* CsPbIBr2 [P4/mmm]: r2SCAN+rVV10 ΔHf -1.34 eV atom⁻¹
* MnPt3Si [No. 129]: GGA-PBE ΔHf -0.60 eV atom⁻¹
* chlorine nitrate (NO3Cl) [No. 36]: r2SCAN+D4 ΔHf -0.11 eV atom⁻¹
* CuTeCl [No. 91]: r2SCAN+rVV10 ΔHf -0.43 eV atom⁻¹
* Fe2P-type Pd2Ge: r²SCAN ΔHf -0.52 eV atom⁻¹
* Pd2Au7In3 [No. 123]: r²SCAN ΔHf -0.26 eV atom⁻¹
* LuNi2Ge2 [I4/mmm]: GGA-PBE ΔHf -0.62 eV atom⁻¹
* ordered Ga0.2Al0.8As [No. 9]: r2SCAN+rVV10 ΔHf -0.56 eV atom⁻¹
* Cs2ReI6 [No. 225]: r²SCAN ΔHf -0.91 eV atom⁻¹
* CsGdO2 [No. 194]: GGA-PBE ΔHf -2.56 eV atom⁻¹
* NaCu3Ru4O12 [Im-3]: GGA-PBE ΔHf -0.92 eV atom⁻¹
* KHPOF5 [No. 4]: r2SCAN+rVV10 ΔHf -2.63 eV atom⁻¹
* CuCl4 [No. 14]: r2SCAN+rVV10 ΔHf -0.52 eV atom⁻¹
* Tl5Cd2F13 [No. 139]: r²SCAN ΔHf -2.12 eV atom⁻¹
* U4Zn7Ga6 [No. 229]: GGA-PBE ΔHf -0.06 eV atom⁻¹
* ilmenite-type magnesium metagermanate: r²SCAN ΔHf -2.34 eV atom⁻¹; vs experiment: MgGeO3 (phase not stated): formation enthalpy -1208.3 kJ/mol, or -2.5046 eV/atom (298 K)
* Na7Co4O12 [No. 5]: r²SCAN ΔHf -1.39 eV atom⁻¹
* Nb6InSn [Pm-3]: GGA-PBE ΔHf -0.07 eV atom⁻¹
* LuBiO3 [No. 36]: r2SCANh ΔHf -2.47 eV atom⁻¹
* Ti2VBr6 [No. 34]: r2SCAN+rVV10 ΔHf -1.28 eV atom⁻¹
* Cr2ReB [No. 63]: r²SCAN ΔHf -0.19 eV atom⁻¹
* La3Ag3As4 [C2/m]: r²SCAN ΔHf -1.07 eV atom⁻¹
* MgHgSiS4 [No. 82]: r²SCAN ΔHf -0.86 eV atom⁻¹
* TlWF7 [No. 143]: r²SCAN ΔHf -2.71 eV atom⁻¹